DFT results

crystal & system & method & remark & result \\
\hline
amorphous SiO2 surface bearing 4.1 OH groups per nm² & reaction O-H* + (O)2HfCl2* → (O)3HfCl* + HCl (later ligand exchange; following O-H* + HfCl4 → O-HfCl3* + HCl and then O-H* + O-HfCl3* → (O)2HfCl2* + HCl; the grafted Hf is bonded to two O and one OH of the surface), 1.45 nm² cell & r2SCAN+rVV10 & not checked against measurements; one patch of a glass that a learned potential made & reaction energy to the separated products 1.32 eV; ΔE(ads. products), pre-desorption reaction energy 0.66 eV; desorption energy of the gaseous product 0.65 eV \\
the reaction MoO(OH)I2* → MoO2I2* + H* on Mo(321) & - & rev-vdW-DF2 & this method puts whole depositions too far uphill; a bond is so stretched that an adsorbate may be little more than its pieces & reaction energy with each species adsorbed separately -0.74 eV \\
O loss from RhO(acac)* to give Rh(acac)* and O* on Rh(111) & acac: acetylacetonate & RPBE//rev-vdW-DF2 & this method puts whole depositions too far uphill & reaction energy with each species adsorbed separately 0.20 eV \\
bare Ir(111) slab & reaction MoO2Cl2 → MoO2Cl* + Cl*, 1.02 nm² cell & r2SCAN+rVV10 & not checked against measurements & energy of the adsorbed products relative to the separated reactants -2.62 eV \\